Computed values

When a Ca atom occupying a W lattice site in triclinic copper tungstate (1/4 substitution) is calculated with r2SCAN meta-GGA (remark: not the ground state), the total spin moment per cell is 2.001 Bohr magnetons and the highest spin moment of any atom is 0.960 Bohr magnetons.
When the (010) surface of Au3Ag4 [Immm] (10.2 Å film) is calculated with MACE-MPA-0 (machine-learned potential), the surface energy γ is 0.84 J m⁻².
When the (010) surface of Na2CrF4 [P21/c] (14.0 Å film) is calculated with r2SCAN+rVV10, the highest spin moment of any atom is 3.259 Bohr magnetons.
When a neutral missing Si atom in magnesium rhodium silicide (Mg$_{2}$RhSi) [P6$_{3}$/mmc, No. 194] (simulation box of 32 atoms) is calculated with HSEsol (remark: doubtful), the mean density of states in a window of roughly ±0.4 eV centred on E$_{F}$ is 0.245 states/eV per atom.
We ran SG4 on the (100) surface of Au6Ag2Zn3 [C2/m] (4.6 Å film) (remark: doubtful: it includes the strain energy of another functional's geometry) and found that its surface energy γ is 1.19 J m⁻².
We ran r2SCAN meta-GGA on P substituting for Te in K2PtTe2 [C2/m] (1 in 14) and found that its total spin moment per cell is 1 Bohr magnetons and its highest spin moment of any atom is 0.295 Bohr magnetons.
We ran r2SCAN+D4 on the (110) surface of Sr4CaTe5 [I4/mmm] (9.8 Å film) and found that its electron affinity is 2.42 eV.
When O substituting for N in Ti4InBiN2 [P-6m2] (1 in 8) is calculated with HSE06 hybrid DFT, the mean density of states in a window of roughly ±0.4 eV centred on E$_{F}$ is 0.443 states/eV per atom.
We ran DFT (PBEsol) on the (001) surface plane of barium sulfate (BaSO$_{4}$) [Pnma, No. 62] (slab thickness = 7.1 Å) and found that its calculated minimum direct energy gap is 5.407 eV.
We ran optPBE-vdW on a neutral Pd vacancy in Co2Pd [P-62m] (36-atom cell) and found that its mean density of states in a window of roughly ±0.4 eV centred on E$_{F}$ is 1.076 states/eV per atom, its spin polarization near the Fermi level is -73.56 % and its highest spin moment of any atom is 1.834 Bohr magnetons.
We ran HSE06 hybrid DFT on a P atom occupying a Te lattice site in yttrium telluride (Y$_{5}$Te) [P4/mmm, No. 123] (1/4 substitution) and found that its mean density of states in a window of roughly ±0.4 eV centred on E$_{F}$ is 1.135 states/eV per atom.
When a neutral Ag-on-In antisite in SrAgIn2 [Cmcm] (32-atom cell) is calculated with r2SCAN meta-GGA, the mean density of states in a window of roughly ±0.4 eV centred on E$_{F}$ is 0.382 states/eV per atom.
When a Si atom occupying an As lattice site (site 1 of 2) in In$_{4}$P$_{3}$As [P3m1, No. 156] (1/6 substitution) is calculated with DFT (PBEsol), the substitutional energy is 1.42 eV.
We ran DFT (PBEsol) on the Pt-Pd-Cd-Ag compound Pt$_{2}$Pd$_{12}$CdAg [I4/mmm, No. 139] and found that its V/N is 14.9 Å^3/atom.
When AsSeCl [P3m1, No. 156] is calculated with rVV10, the length of lattice vector a is 3.785 Å, the lattice constant c is 5.960 Å, the mass density is 4.251 g/cm³, the average nearest-neighbor distance is 2.683 Å and the Se–neighbour distance averaged over the 3 closest atoms is 2.633 Å.
We ran PET-MAD-S 1.6 (machine-learned potential) on an Y atom occupying a Sr lattice site in Sr-Ca-Au compound Sr$_{2}$Ca$_{2}$Au [C2/m, No. 12] (1/12 substitution) (remark: doubtful: the cells may differ in a second way, such as a distortion that only some of them made, so their differences needn't come from the stated change) and found that its substitutional energy is 0.39 eV.
We ran BEEF-vdW on Bi substituting for Sn in MnCo2Sn [Fm-3m] (1 in 8) and found that its mean density of states in a window of roughly ±0.4 eV centred on E$_{F}$ is 0.415 states/eV per atom, its spin polarization near the Fermi level is 46.44 % and its highest spin moment of any atom is 3.256 Bohr magnetons.
When the (100) surface plane of Mg-La-Zn compound Mg$_{2}$LaZn$_{4}$ [I4/mmm, No. 139] (slab thickness = 3.5 Å) is calculated with DFT (PBEsol), the work function is 4.01 eV.
When a sheet of radium gallium bromide (RaGa$_{2}$Br$_{6}$) is calculated with HSE06 hybrid DFT, the ionization potential (IP) is 7.45 eV.
When a sheet of Pt2Se3Te [P21/m] (1 layer) is calculated with r2SCAN+D3(BJ), the average nearest-neighbor distance is 2.533 Å, the thickness d from the bottommost to the topmost atom is 8.600 Å, the length of lattice vector a is 3.771 Å and the lattice parameter b is 6.527 Å.
When a Li atom occupying an Ag lattice site in Mg-Au-Ag compound Mg$_{2}$Au$_{2}$Ag [P4/mbm, No. 127] (1/8 substitution) is calculated with HSE06 hybrid DFT, the mean density of states in a window of roughly ±0.4 eV centred on E$_{F}$ is 0.271 states/eV per atom.
When the Zr-Ir-Pt-Zn compound ZrIrPtZn [I-4m2, No. 119] is calculated with DFT (PBEsol) (remark: without LO-TO splitting), the highest optical phonon frequency at Γ is 229 cm^-1.
We ran SG4 on palladium gallium tin germanide (Pd$_{8}$Ga$_{6}$SnGe) [R3, No. 146] and found that its mean density of states in a window of roughly ±0.4 eV centred on E$_{F}$ is 0.219 states/eV per atom.
We ran HISS on the Ti-Cd-Cu compound Ti$_{4}$CdCu [Pmmn, No. 59] and found that its mean density of states in a window of roughly ±0.4 eV centred on E$_{F}$ is 0.438 states/eV per atom.